Computed values

LDA run on cubic perovskite thallium manganese chloride finished: Mn spin moment = 4.00 μ_B; vs experiment: TlMnCl3 (phase not stated): ordered moment 4.7 μB (for Mn, 4.2 K, neutron diffraction)